Computed values

crystal, system, functional, remark, O 1s core-level binding energy shift relative to the O average in the defect-free film [eV]
InGaZnO4 quenched into the amorphous state at 3 K ps⁻¹, "O atom (neighbours Ga at 1.88 Å (which has 4 O), In at 2.13 Å (6 O), In at 2.15 Å (5 O); 2.44 Å from the defect) at an O vacancy holding one H (charge +1; as H on metal; the missing O was bonded to 3 In and 1 Zn; nearest metals In at 2.1 Å, In at 2.1 Å, In at 2.5 Å, Zn at 2.7 Å and Ga at 3.1 Å)", HSE06 ΔSCF on r2SCAN geometries, "not checked against measurements; a learned potential made the glass; without the cell's charged background, about 0.2 eV higher per unit of positive charge", -0.18